First-principles data

## an isolated pair of neutral P and Ar atoms, lowest electronic state found, relative to the separate atoms
scalar-relativistic r²SCAN results
remark: not checked against measurements
pair interaction energy at an interatomic distance of 1 Å: 82.66 eV
pair interaction energy at an interatomic distance of 1.1 Å: 53.92 eV
pair interaction energy at an interatomic distance of 1.2 Å: 35.07 eV
pair interaction energy at an interatomic distance of 1.3 Å: 22.95 eV
pair interaction energy at an interatomic distance of 1.4 Å: 15.22 eV
pair interaction energy at an interatomic distance of 1.5 Å: 10.30 eV

## two-atom system of uncharged Kr and Ir in free space, lowest electronic state found, relative to the separate atoms
scalar-relativistic CCSD(T) results
remark: not checked against measurements
pair interaction energy at an interatomic distance of 0.5 Å: 3259.1 eV
pair interaction energy at an interatomic distance of 0.6 Å: 1715.7 eV
pair interaction energy at an interatomic distance of 0.7 Å: 980.2 eV
pair interaction energy at an interatomic distance of 0.8 Å: 592.1 eV
pair interaction energy at an interatomic distance of 0.9 Å: 365.9 eV
pair interaction energy at an interatomic distance of 1 Å: 228.8 eV

## two-atom system of uncharged Na and In in free space, lowest electronic state found, relative to the separate atoms
scalar-relativistic r²SCAN results
remark: not checked against measurements
pair interaction energy at an interatomic distance of 0.2 Å: 9777.9 eV
pair interaction energy at an interatomic distance of 0.25 Å: 6010.3 eV
pair interaction energy at an interatomic distance of 0.3 Å: 3960.3 eV
pair interaction energy at an interatomic distance of 0.35 Å: 2763.0 eV
pair interaction energy at an interatomic distance of 0.4 Å: 1982.1 eV
pair interaction energy at an interatomic distance of 0.45 Å: 1432.6 eV

## two-atom system of uncharged He and Zn in free space, lowest electronic state found, relative to the separate atoms
scalar-relativistic PBE0 results
remark: not checked against measurements
pair interaction energy at an interatomic distance of 0.05 Å: 11768.2 eV
pair interaction energy at an interatomic distance of 0.07 Å: 7389.0 eV
pair interaction energy at an interatomic distance of 0.1 Å: 4339.9 eV
pair interaction energy at an interatomic distance of 0.125 Å: 3038.9 eV
pair interaction energy at an interatomic distance of 0.15 Å: 2226.5 eV
pair interaction energy at an interatomic distance of 0.2 Å: 1287.1 eV

## an isolated pair of neutral Cr and In atoms, lowest electronic state found, relative to the separate atoms
scalar-relativistic MP2 results
remark: not checked against measurements
pair interaction energy at an interatomic distance of 0.7 Å: 592.0 eV
pair interaction energy at an interatomic distance of 0.8 Å: 356.7 eV
pair interaction energy at an interatomic distance of 0.9 Å: 226.8 eV
pair interaction energy at an interatomic distance of 1 Å: 149.5 eV
pair interaction energy at an interatomic distance of 1.1 Å: 100.5 eV
pair interaction energy at an interatomic distance of 1.4 Å: 30.84 eV

## two-atom system of uncharged I and Bi in free space, lowest electronic state found, relative to the separate atoms
scalar-relativistic MP2 results
remark: not checked against measurements
pair interaction energy at an interatomic distance of 0.8 Å: 978.6 eV
pair interaction energy at an interatomic distance of 0.9 Å: 619.0 eV
pair interaction energy at an interatomic distance of 1 Å: 395.0 eV
pair interaction energy at an interatomic distance of 1.1 Å: 255.6 eV

## two-atom system of uncharged Ti and Au in free space, lowest electronic state found, relative to the separate atoms
scalar-relativistic LDA results
remark: not checked against measurements
pair interaction energy at an interatomic distance of 0.7 Å: 711.6 eV
pair interaction energy at an interatomic distance of 0.8 Å: 412.7 eV
pair interaction energy at an interatomic distance of 0.9 Å: 247.4 eV
pair interaction energy at an interatomic distance of 1 Å: 151.9 eV
pair interaction energy at an interatomic distance of 1.1 Å: 94.27 eV
pair interaction energy at an interatomic distance of 1.2 Å: 58.61 eV

## two-atom system of uncharged Ca and Cr in free space, lowest electronic state found, relative to the separate atoms
scalar-relativistic LDA results
remark: not checked against measurements
pair interaction energy at an interatomic distance of 0.2 Å: 9134.4 eV
pair interaction energy at an interatomic distance of 0.25 Å: 5713.2 eV
pair interaction energy at an interatomic distance of 0.3 Å: 3726.0 eV
pair interaction energy at an interatomic distance of 0.35 Å: 2503.3 eV
pair interaction energy at an interatomic distance of 0.4 Å: 1737.9 eV
pair interaction energy at an interatomic distance of 0.45 Å: 1250.4 eV